* ordered BiI$_{0.75}$Br$_{0.25}$ (space group Cm, #8): HSE06 (remark: doubtful: it includes the strain energy of another functional's geometry) alloy formation enthalpy from the C2/m parent compounds BiI and BiBr -0.159 meV per atom